Computed values

At the HSE06 level, trigonal Ga1 In1 S1 Se1 [P3m1] (under 1 GPa) shows a calculated minimum direct band gap of 1.480 eV.